r2SCAN on HSE06 geometries predicts that Pt on Zr's site in monoclinic ZrO2 (space group P21/c) (charge +2, spin 1, about C1 symmetry, nucleus: O with 1 Pt at 1.98 Å and 3 Zr at 2.24 to 2.45 Å, 2.94 Å from the atom with the most spin) (remark: a lower, rearranged state exists) has a CQ(¹⁷O) of -6.03 MHz and a spin-up minus spin-down electron count in the atom's Voronoi cell of 0.140 electrons.
harmonic transition-state theory on optB88-vdW//rev-vdW-DF2 predicts that the reaction MoO2Br* → MoOBr* + O* on Si-terminated Mo5Si3(110) (remark: the same calculation in rev-vdW-DF2 missed its lab check on barriers; the barrier may be far too high, as the top wasn't joined to the reactant; no saddle, as the path falls straight to the products) has a log10 of the rate constant of the forward reaction in s⁻¹ at 200 °C of 9.0, a log10 of the rate constant of the forward reaction in s⁻¹ at 300 °C of 9.8, a log10 of the rate constant of the forward reaction in s⁻¹ at 400 °C of 10.3 and a lg(k_rev/s⁻¹) at 300 °C, site-normalised, unit coverages of 6.2.
r2SCAN-D4//ωB97X-D3(BJ) predicts that the gas-phase ion-pair formation e⁻ + Sb(NMe2) → Sb⁻ + NMe2⁺ (rearranged) + e⁻ (remark: not checked against measurements; a ground state's spin is unsure) has a thermochemical reaction threshold ΔE(0 K) of 6.69 eV.
r2SCAN+rVV10 on r2SCAN geometries predicts that one impact of a neutral 25 eV Ar atom on Si(100)-(2×1), with one OH and one H on each dimer, and every OH on the same side of the row, after 3.4 exchanges per nm² of OH for Cl (incident along the normal, on a line that passes 1.39 Å from Cl 1.9 Å above the top and 1.74 Å from Si 0.1 Å below the top, slab at 0 K, at the moment of the greatest force on the projectile) (remark: not checked against measurements; one trajectory, not a mean) has a potential energy referenced to the undisturbed surface and a distant projectile of 6.22 eV.
HSE gives Ca on Al's site next to a vacancy of Al in α-Al2O3 (space group R-3c) (charge -3, spin 1/2, about C1 symmetry) an integrated spin density summed over all Al sites of 0.00 electrons, an integrated spin density summed over all Ca sites of 0.02 electrons and an integrated spin density summed over all O sites of 0.99 electrons.
HSE predicts that Al replacing N in the TiN(001) / a-ZrO2 / TiN(001) stack with 5.2 O atoms per nm² in excess (1.8 Å from the electrode's outer plane at interface 1, at a site bonded to 5 Ti, 8.6×10¹³ per cm²) (remark: one site in one model; the defect moves or rebonds away from this site; includes another atom's leaving its site) has a Bader charge of the Al atom of 2.57 e.
r2SCAN+rVV10 gives layered hexagonal (held flat) Al0.67Sc0.33N with Mg on 4.17% of the cation sites and Ti on 4.17% of the cation sites (stress-free, one quasi-random Al28Sc16Ti2Mg2N48 cell) (remark: not checked against measurements) a total energy relative to the wurtzite structure of 41.2 meV per formula unit.
RPBE//r2SCAN+rVV10 gives the etch step F2(g) → 2 F (together on its neighbour Si), with the surface's Ge-Si and Si-H parted, and Ge-H formed (the first reaction of F2 near the Ge-Si dimer bond of (*Si)2(*SiH)GeH) on Si0.5Ge0.5(100)-(2×1) surface, each dimer atom capped by one H (at a site where one Ge atom starts bonded to H at 1.54, Si at 2.40, Si at 2.41, Si at 2.44 Å, 1.22 nm² cell) (remark: not checked against measurements; one random arrangement of the alloy; other bonds change too) a reaction energy referenced to the separated reactants of -6.62 eV.
HSE06 on r2SCAN geometries predicts that an O atom (bonded to 4 In; 2.99 Å from the defect) at interstitial H (charge -1; as a hydroxyl; nearest metals In at 2.4 Å, In at 2.7 Å, In at 2.7 Å, In at 2.8 Å and Zn at 2.8 Å) in amorphous oxide of In and Zn in the atomic ratio 2:1 (remark: such values missed their lab check; a learned potential made the glass; the structure isn't a minimum in HSE06; it may ionize in a larger cell; metals trap two of the electrons, and in HSE06 such forms are almost never as stable as charge +1) has an oxygen-17 quadrupolar coupling C_Q of -1.01 MHz.
r²SCAN predicts that an In atom (neighbours O at 2.08, 2.14, 2.23, 2.26 and 2.27 Å; nearest metal In at 3.06 Å; 2.57 Å from the defect) at an O vacancy with one H 2.3 Å away (charge 0; as H on metal; the missing O was bonded to 4 In; the metals nearest to the vacant site are In at 1.9 Å, In at 2.3 Å, In at 2.6 Å, In at 2.8 Å and In at 3.5 Å) in amorphous mixed oxide of indium, gallium and zinc in the atomic proportions 2:1:1 (remark: a learned potential made the glass; this form is never the stable one in HSE06) has an integrated s spin density within the atom's PAW sphere of 0.008 electrons, a p-projected spin density integrated over the atomic PAW sphere of 0.006 electrons and a d contribution to the atomic spin moment inside the PAW sphere of 0.003 electrons.
GGA-PBEsol predicts that a single Ta atom adsorbed on the W(110) surface at a biaxial tensile strain of 1.5% (remark: the same calculation in r2SCAN+rVV10 missed its lab check on metal adatoms) has an adsorption energy relative to the free atom (negative = bound) of -8.130 eV.
r2SCAN+rVV10//rev-vdW-DF2 gives the surface reaction H2O2_ads → OOH_ads + H_ads on Ir(111) with 2.9 × 10¹⁴ cm⁻² of preadsorbed PF3 (1.03 nm² cell) (remark: the same calculation in rev-vdW-DF2 missed its lab check on clean surfaces' barriers; any barrier to entering the layer is left out; a reactant or product has no intact minimum; further bonds break past the saddle) a transition-state energy relative to the gas-phase reactant of -0.19 eV.
LAK on r2SCAN geometries predicts that an O atom (bonded to 2 In and 1 Ga at 1.96 to 2.07 Å) in amorphous In-Ga-Zn oxide (In:Ga:Zn = 3:1:1) (defect-free, quenched sample 5) (remark: such values missed their lab check; a learned potential made the glass) has an oxygen-17 quadrupolar coupling C_Q of 4.59 MHz.
DD-RSH-CAM predicts that an Ag interstitial in ferroelectric lithium niobate (remark: a lower state may be missing; less sure for a partly filled d or f shell; a charge may not be stable; the guest may have taken a host atom's site; this method missed its lab check) has an E(+4/+3) - E_VBM of 1.57 eV, an E_CBM - E(+4/+3) of 4.62 eV, an E(+3/+2) - E_VBM of 2.03 eV, an E_CBM - E(+3/+2) of 4.16 eV, an E(+2/+1) - E_VBM of 2.25 eV and an E_CBM - E(+2/+1) of 3.94 eV.
r2SCAN on r2SCAN+rVV10 geometries predicts that a free-standing (001) slab of monoclinic (P21/c) ZrO2 with 6 cation layers (2×1 cell, bare, doped with 2 Lu for Zr and 1 O vacancy per 54 Å² cell, dopants in the outermost cation layer) (remark: the same calculation in r2SCAN+rVV10 missed its lab check; the doped film is only metastable with the dopants in the middle) has an E_seg(Lu) vs. slab center, negative means segregation is favored of -0.384 eV per Lu.
r2SCAN+rVV10//rev-vdW-DF2 gives OOH adsorbed on a (0001) ruthenium surface already carrying 1.9 ethylcyclopentadienyl ligands per square nanometer (1.59 nm² cell) (remark: the same calculation in rev-vdW-DF2 missed its lab check on clean surfaces; an adsorbed state may be short-lived) a formation energy w.r.t. H2O(g) + H2(g) of 2.76 eV.
rev-vdW-DF2//r2SCAN+rVV10 predicts that the reaction SbH3(g) → SbH2* + H* (dissociative adsorption) at the two atoms of one dimer (bare As and bare As) on GaAs (001) (clean, c(4x4) beta reconstruction) (the dimer is the middle one of its block, 1.28 nm² cell) (remark: r2SCAN+rVV10 missed its lab check on barriers) has an activation barrier from the adsorbed state of 1.25 eV, a transition state energy with respect to the isolated reactants of 0.97 eV and a maximum uphill energy along the reaction pathway, from any state to any later one of 1.25 eV.
rev-vdW-DF2 predicts that Al(N(CH3)2)(Me-amd) adsorbed on Al/Ru-terminated RuAl(110) (Me-amd: N,N'-dimethylacetamidinate) has a shortest Al–Ru bond length between adsorbate and surface of 2.50 angstrom, a shortest bond from adsorbate Al to surface Al of 2.89 angstrom, a shortest N–Ru bond length between adsorbate and surface of 2.23 angstrom, a longest Al-N bond length in the adsorbate of 1.95 angstrom, a longest C-N bond length in the adsorbate of 1.47 angstrom and an intra-adsorbate Al–C bond length of 2.35 angstrom.
RPBE + harmonic transition-state theory on rescaled rev-vdW-DF2 geometries and vibrations predicts that outward diffusion of B at the Cu(110) surface (1.8 B atoms/nm², from its most stable site up to 2.15 Å deep to that on the surface) (remark: not checked against measurements; a host atom moved far off its site; the saddle leads to a state with a displaced host atom) has a decimal logarithm of the rate constant k in reciprocal seconds at 200 °C of 10.3, a decimal logarithm of the rate constant k in reciprocal seconds at 300 °C of 10.7 and a decimal logarithm of the rate constant k in reciprocal seconds at 400 °C of 11.1.
rev-vdW-DF2 gives CHC adsorbed on Ru/Si-terminated CsCl-type RuSi(110) precovered with 9.3 SiCl per nm² (0.97 nm² cell) (remark: the surface itself rearranges; the layer rearranges into a lower form than its reference) a shortest C–Si bond length between adsorbate and surface of 1.81 angstrom, a shortest C–Ru bond length between adsorbate and surface of 2.05 angstrom, an intramolecular C–C bond length of the adsorbed species of 1.42 angstrom and an intra-adsorbate C–H bond length of 1.09 angstrom.
optB88-vdW//rev-vdW-DF2 predicts that SiHI2 adsorbed on Si-terminated CoSi2(111) precovered with 2.7 Me-amd per nm² (1.49 nm² cell, Me-amd: N,N'-dimethylacetamidinate) (remark: the same calculation in rev-vdW-DF2 missed its lab check on clean surfaces; the layer rearranges into a higher form than its reference, and a lower one may exist; the layer has a lower arrangement that the search missed) has a formation energy w.r.t. HI(g) + SiH4(g) + H2(g) of -2.78 eV.
rev-vdW-DF2 predicts that the reaction Al(EtCp)(CH3)2* → Al(EtCp)(CH3)* + CH3* on Al-terminated Ni2Al3(10-11) (remark: this method missed its lab check; an adsorbate's ring lies on the surface, and has nearly left its metal; the saddle has no imaginary mode on a rigid slab; the saddle is mainly another motion than the bond's breaking; further bonds break past the saddle) has a reaction barrier measured from the adsorbed reactant of 0.19 eV.
ωB97M-V/SMD//B3LYP-D4 gives the oxidative attack of HO2⁻ on the Si–Si bond of the SiH(SiH3)2–SiH3 cluster model of Si in water (1 further explicit water, etchant at 1 mol/L, multistep oxidation) (remark: this method missed its lab check; with so few waters the separated reactants lie too high, so the etchant seems too reactive) a ΔGRC relative to isolated reactants (T = 25 °C) of 28.1 kJ mol⁻¹, a G_rel (intermediate, scissile bond intact, 25 °C, zero at separated reactants) of 4.8 kJ mol⁻¹, a Gibbs free energy change from the free reactants to the second transition state (Si–O bond forms as the Si–Si and O–O bonds break) at 25 °C of 29.6 kJ mol⁻¹ and a ΔG(separated reactants → product complex) at 25 °C of -487.7 kJ mol⁻¹.
optB88-vdW//rev-vdW-DF2 predicts that Al(N(CH3)2)3 adsorbed on Al/Ni-terminated NiAl(110) precovered with 12.2 Al per nm² (1.64 nm² cell) (remark: the same calculation in rev-vdW-DF2 missed its lab check on clean surfaces) has an adsorption energy ΔE_ads (exothermic negative) of -2.50 eV and an E_ads − E_ads(clean surface), positive if weaker of 0.19 eV.